DFT results

## Ag2Cu3InSn2 (Pm), +4.5% shear strain between [001] and [010]
WC results
near-Fermi-level density of states (DOS, window half-width ≈ 0.2 eV): 0.330 states/eV per atom

## Li4NiPdAs4 (C2/m, no. 12), +1% equibiaxial strain in (001), other strain components zero
PBEsol results
near-Fermi-level density of states (DOS, window half-width ≈ 0.2 eV): 0.198 states/eV per atom
strain energy Es: 1.182 meV atom⁻¹
mean biaxial stress (tension positive): 1.226 GPa